Crystal  Case  Theory  Remark  Result
CH2 on Si-terminated NiSi2(111)  -  r²SCAN+rVV10//rev-vdW-DF2  the same calculation in rev-vdW-DF2 missed its lab check  E_f (vs. CH4(g), H2(g)) 1.13 eV
single W adatom on Ru(0001) covered by one pseudomorphic Ag layer  -  RPBE  not checked against measurements; the adatom is metastable, as it's lower once it enters or rearranges the surface; the added element's arrangement is assumed  lowest hopping diffusion barrier 0.019 eV
amorphous HfO2 surface bearing 6.7 OH groups per nm²  tetrakis(ethylmethylamido)hafnium adsorbed on a full inhibitor layer of (dimethylamino)trimethylsilane (bound by SiMe3(NMe2) + H* → SiC3H9* + C2H7N; 2.5 per nm²), cell footprint 1.19 nm²  r²SCAN+rVV10  not checked against measurements; one patch of a glass that a learned potential made  molecular adsorption energy (negative if bound) -0.97 eV
gaseous [MgBr2]2  name: magnesium dibromide dimer  ωB97M-V//ωB97X-D3(BJ)  -  proportion of Mg 3s character in the extra electron's orbital at the rearranged anion geometry 65 %; proportion of Br 4p character in the extra electron's orbital at the rearranged anion geometry 15 %; weight of the added electron's orbital outside the occupied free-atom shells after rearrangement of the anion 17 %; √⟨r²⟩ for the orbital holding the added electron in the rearranged anion 2.2 Å